HfNb6Mo2, film with its surfaces parallel to the (001) planes, approximately 9 Å thick, indexed in the unit cell of the ordered structure
functional: PBEsol+SOC
electron work function: 3.68 eV

L12 Mn3Sb(111) slab, 8.7 Å thick
functional: LDA+SOC
electron work function: 4.49 eV

VSCl [C2/m, No. 12], nanosheet, layer count 2
functional: rVV10
electron work function: 5.49 eV

Ag3Cu2(10-11) slab [R-3m, No. 166], 12.0 Å thick
functional: vdW-DF3-opt1
electron work function: 4.55 eV

YAuSi(001) slab [Pnma, No. 62], 7.7 Å thick
functional: r2SCAN
electron work function: 2.98 eV

VPt3Zn2(101) slab [P4/mmm, No. 123], 10.7 Å thick
functional: r2SCAN+SOC
electron work function: 4.82 eV

NiAuSn2(010) slab [Pmmn, No. 59], 9.0 Å thick
functional: r2SCAN
electron work function: 4.56 eV

NiCuTe, (001) film, about 12 Å thick (on the ordered crystal's own axes), with Mn for the outermost Cu
functional: r2SCAN
electron work function: 3.95 eV

Ca3WN3(0001) slab [P63/m, No. 176], 5.0 Å thick
functional: PBEsol
electron work function: 2.80 eV

Ti5GeSb2 [I4/mcm], (101) surface, 9.2 Å film
functional: r2SCAN
electron work function: 3.89 eV

Fe, film with its surfaces parallel to the (0001) planes, thickness ~8 Å, Ag replacing the outermost Fe atoms
functional: LDA+SOC
electron work function: 5.16 eV

W4Pt5Cu(110) slab [P4/mmm, No. 123], 7.7 Å thick
functional: r2SCAN+SOC
electron work function: 4.85 eV